First-principles data

Q: What does RPBE give for Ge in the symmetric tilt Σ3(111)/[1-10] GB of fcc Rh (area per solute atom of 0.75 nm²) (remark: the same calculation in r2SCAN missed its lab check)?
A: The segregation energy from a substitutional site in bulk Rh (negative if bound) (most stable site) is -0.05 eV.